According to HSE06 ΔSCF on r²SCAN+rVV10 geometries, a C atom (in C2H6ClSi; bonded to 3 H and Si; one of 2 alike) of the adsorbed product of the step O-H* + SiMe3Cl → O-SiMe2Cl* + CH4 on OH-terminated amorphous SiO$_2$ (4.1 OH nm⁻²) (at a coverage of 0.69/nm²) (remark: its lab check passed, but had no case like this; one small patch, and a learned potential made the glass; the surface is metastable, as it has a lower form; the product may have lower forms) has an E$_B$(C 1s) (adsorbate-free surface E$_{vac}$ = 0, calibrated to one experimental line) of 290.20 eV.

At the PBEsol ΔSCF on r²SCAN+rVV10 geometries level, a C atom (in C6H6N; bonded to N and 2 C) of the adsorbed product of the step aniline → NHPh* + H* (aniline dissociates at a bond to H) on adsorbate-free Ru(0001) (at a coverage of 0.99/nm²) (remark: its lab check passed, but had no case like this; the product may have lower forms) shows a C 1s binding energy (referenced to the Fermi level, calibrated to one measured line) of 285.54 eV.